formula  symmetry  theory  lattice constant a [Å]  lattice constant b [Å]  lattice parameter c [Å]
Hf2ZrNbN4  Pmm2  r2SCAN  3.192  4.513  6.405